Computed values

Fm-3m MgO(100) on P42/mnm IrO2(110) by r2SCAN+rVV10 (remark: this method missed its lab check) => static permittivity of the film along the normal 9.84
MoSc on amorphous Al2O3 by r2SCAN with HSE06 band edges (remark: a learned potential made the glass; doubtful) => hole barrier 4.824 eV
AlNi/amorphous HfO2 interface by r²SCAN (remark: a learned potential made the glass; this method failed a lab check: effective work function on HfO₂) => effective work function 3.797 eV
V2AlC(0001) (P63/mmc) on a WSe2(0001) (P63/mmc) substrate by r2SCAN+rVV10 with HSE06 band edges (remark: this method failed a lab check: a barrier's change between two metals on one substrate) => electron barrier 0.50 eV, hole barrier 0.91 eV
Hf3Rh5/ZnO(000-1) contact by r2SCAN with HSE06 band edges (remark: this method failed its lab check) => electron barrier -0.10 eV, hole barrier 2.60 eV
C49-TiSi2/Si(111) contact, with segregated F by r2SCAN with HSE06 band edges (remark: this method failed its lab check) => electron barrier 0.37 eV, hole barrier 0.75 eV
Ag2F(10-10) (P-3m1) on an AlGaN2(100) (Pmc21) [wurtzite (11-20)] substrate by r2SCAN+rVV10 with HSE06 band edges (remark: this method failed a lab check: a barrier's change between two metals on one substrate) => electron barrier 2.82 eV, hole barrier 1.57 eV
HfO2(100) (P42/nmc) (distorted by relaxation)/Ag(110) (Fm-3m) junction by r2SCAN+rVV10 (remark: this method missed its lab check) => electronic permittivity of the film along the normal 4.89
Si(111) (Fd-3m) on a TeO3(10-11) (R-3c) substrate by r2SCAN+rVV10 with HSE06 band edges => valence offset (film less substrate) 2.49 eV, conduction offset (film less substrate) 0.46 eV
FeAl3Si2(001) (Pbcn)/SrCuAs(10-10) (P63/mmc) junction by r2SCAN+rVV10 (remark: this method failed a lab check: work of separation) => work of separation 1.89 J/m²
MgCN2(01-12) (R-3m)/RbHoSe2(10-11) (R-3m) junction by r2SCAN+rVV10 => work of separation 0.30 J/m², shortest distance across 2.98 Å, interface dipole 1.16 eV
Fd-3m LaPt2(110) on Cmce P(010) by r2SCAN+rVV10 with HSE06 band edges (remark: this method failed a lab check: a barrier's change between two metals on one substrate) => electron barrier 0.06 eV, hole barrier 0.34 eV
Yb3Si5/ZnTe(001) contact by r2SCAN with HSE06 band edges (remark: this method failed a lab check: a barrier's change between two contacts on one III–V crystal; this method failed a lab check: a barrier's change between two nitrides or other such compounds on Si or Ge) => electron barrier 0.80 eV, hole barrier 1.16 eV
Si0.5Ge0.5/Ge(001) heterojunction with an interfacial Ge or Si atom replaced by In, 1.55 × 10¹⁴ atoms per square centimeter by r²SCAN (remark: the alloy is an ordered stand-in) => energy relative to the main interface site (in place of Ge, in the interior of Si0.5Ge0.5) 0.25 eV, energy relative to the main interface site (in place of Si, in the interior of Si0.5Ge0.5) 0.22 eV
crystalline TaTl/amorphous HfO2 interface, with 2 O/nm² at the interface by r²SCAN (remark: a learned potential made the glass; this method failed its lab check) => effective work function 3.967 eV
MgSe2(100) (Pa-3)/Er2O2Se(0001) (P-3m1) junction by r2SCAN+rVV10 => work of separation 0.42 J/m², shortest distance across 2.53 Å, interface dipole 0.14 eV